First-principles data

According to DFT (PBEsol), CoPdNi3 (Cm) has a DOS within ~0.2 eV of EF of 1.303 states/eV per atom, a spin polarization around the Fermi energy of -76.09 %, a Voigt–Reuss–Hill shear modulus of 96.34 GPa, an E_VRH of 252.6 GPa, a largest atomic spin magnetic moment of 1.844 Bohr magnetons and a Poisson's ratio νH in the Hill approximation of 0.311.
According to HSE06 hybrid DFT, the (001) surface of Hf2Pt3 (I4/mmm) (7.3 Å film) (remark: doubtful) has a DOS within ~0.2 eV of EF of 0.678 states/eV per atom.
At the PBEsol+SOC level, the (100) surface plane of Fe2PdNi2 (#127) (6.7 Å slab) shows a DOS within ~0.2 eV of EF of 0.981 states/eV per atom, a largest atomic spin magnetic moment of 2.977 Bohr magnetons and a largest absolute orbital contribution to an atom's magnetic moment of 0.074 Bohr magnetons.
According to r2SCAN meta-GGA, SrCuGe (#194) has a DOS within ~0.2 eV of EF of 0.743 states/eV per atom.
According to TASK, Mg5Ni (#123) has a DOS within ~0.2 eV of EF of 0.336 states/eV per atom.
According to r2SCAN meta-GGA, Mg4IrPtAl2 (#187) has a DOS within ~0.2 eV of EF of 0.415 states/eV per atom.
At the DFT (PBEsol) level, the (101) surface of Y4AgZn (P4/mmm) (10.2 Å film) shows a DOS within ~0.2 eV of EF of 1.374 states/eV per atom.
According to sX-LDA, IrRhAl2 (#225) has a DOS within ~0.2 eV of EF of 0.246 states/eV per atom and a mean Fermi speed of 6.120 10⁵ m/s.
According to r2SCAN meta-GGA, the (100) surface plane of Ta6VFe (#139) (4.5 Å slab) has a DOS within ~0.2 eV of EF of 1.397 states/eV per atom.
According to r2SCAN meta-GGA, the (100) surface of SrAu2Al2 (I4/mmm) (6.5 Å film) has a DOS within ~0.2 eV of EF of 0.475 states/eV per atom.
According to WC, the (001) surface plane of PtCu (#141) (3.8 Å slab) has a DOS within ~0.2 eV of EF of 1.248 states/eV per atom.
According to r2SCAN meta-GGA, Co8In (I4/mmm) has a DOS within ~0.2 eV of EF of 0.595 states/eV per atom, a spin polarization around the Fermi energy of -51.35 % and a largest atomic spin magnetic moment of 1.871 Bohr magnetons.
At the SOGGA level, the (110) surface plane of Hf3Zr2C2N3 (#107) (6.8 Å slab) shows a DOS within ~0.2 eV of EF of 0.235 states/eV per atom.
According to DFT (PBEsol), the (001) surface of BaIrP (Cmce) (11.5 Å film) has a DOS within ~0.2 eV of EF of 0.940 states/eV per atom.
According to r2SCAN meta-GGA, the (10-10) surface plane of Sc2Pd3Al (#164) (7.8 Å slab) has a DOS within ~0.2 eV of EF of 0.616 states/eV per atom.
According to HSE12s, the (110) surface plane of Ag3Cu7 (#123) (6.0 Å slab) (remark: doubtful) has a DOS within ~0.2 eV of EF of 0.293 states/eV per atom.
According to HISS, the (110) surface plane of CaMg4La5 (#123) (11.1 Å slab) (remark: doubtful) has a DOS within ~0.2 eV of EF of 0.941 states/eV per atom.
According to HSE06 hybrid DFT, the (11-20) surface plane of Ir2RhCo3 (#156) (7.9 Å slab) has a DOS within ~0.2 eV of EF of 0.459 states/eV per atom, a spin polarization around the Fermi energy of 5.13 % and a largest atomic spin magnetic moment of 2.310 Bohr magnetons.
According to HSE06 hybrid DFT, the (101) surface plane of Mn2FeAl3 (#123) (5.4 Å slab) has a DOS within ~0.2 eV of EF of 0.287 states/eV per atom, a spin polarization around the Fermi energy of 19.36 % and a largest atomic spin magnetic moment of 4.180 Bohr magnetons.
At the v2-sregTM level, ZrPd2Ag (#123) shows a DOS within ~0.2 eV of EF of 0.389 states/eV per atom and a mean Fermi speed of 5.201 10⁵ m/s.
According to HISS, the (100) surface plane of CaIn3Bi2 (#15) (10.6 Å slab) (remark: doubtful) has a DOS within ~0.2 eV of EF of 0.359 states/eV per atom.
According to vdW-DF, the (001) surface plane of MgLa2 (#63) (14.3 Å slab) (remark: doubtful: the cells may differ in a second way, such as a distortion that only some of them made, so their differences needn't come from the stated change) has a DOS within ~0.2 eV of EF of 1.225 states/eV per atom.
At the rev-vdW-DF2 level, the (100) surface of HfTa6Mo2 (C2/m) (9.8 Å film) shows a DOS within ~0.2 eV of EF of 1.090 states/eV per atom.
At the vdW-DF-C09 level, the (0001) surface plane of Fe3Si (triiron silicide) (#194) (8.1 Å slab) shows a DOS within ~0.2 eV of EF of 1.169 states/eV per atom, a spin polarization around the Fermi energy of -2.80 % and a largest atomic spin magnetic moment of 1.971 Bohr magnetons.
At the BEEF-vdW level, the (001) surface plane of La2Au4Ag3 (#69) (21.7 Å slab) shows a DOS within ~0.2 eV of EF of 0.559 states/eV per atom.
At the HSE06 hybrid DFT level, the (101) surface plane of TiNi2Si3 (#139) (3.7 Å slab) shows a DOS within ~0.2 eV of EF of 0.375 states/eV per atom.
According to HISS, the (100) surface plane of Au6In2Sn (#12) (4.3 Å slab) has a DOS within ~0.2 eV of EF of 0.288 states/eV per atom.
According to rev-vdW-DF2, Mg2ScPd2 (#164) has a DOS within ~0.2 eV of EF of 0.550 states/eV per atom.
At the r2SCAN meta-GGA level, the (10-11) surface plane of W4Ni9 (#166) (7.9 Å slab) shows a DOS within ~0.2 eV of EF of 1.132 states/eV per atom.
According to DFT (PBEsol), a slab cut parallel to the (100) plane of TaRuRhGe (approx. thickness 8 Å, Pt instead of the outermost Rh) has a DOS within ~0.2 eV of EF of 0.582 states/eV per atom.
According to MS1, the (110) surface plane of TaNbW2 (#225) (9.1 Å slab) has a DOS within ~0.2 eV of EF of 0.858 states/eV per atom.
According to r2SCAN meta-GGA, the (101) surface plane of La5In3 (#140) (5.5 Å slab) has a DOS within ~0.2 eV of EF of 1.059 states/eV per atom.